{"compound": "Ga2B5P6Sb", "space_group": "R3m", "system": "neutral V_P center (site 1 of 6), pure-element reservoirs, 42-atom supercell", "method": "r2SCAN+D3(BJ)-ATM", "remark": "doubtful: a label or description may not fit the structure that was computed", "E_f [eV]": 2.88}